Na2CeUCl8 (P2/m, monoclinic) by r²SCAN+U → site moments (Ce) 0.99 μB, site moments (U) 2.69 μB
Cs2TlYbF6 (Fm-3m) by r²SCAN → site moments (Yb) 0.95 μB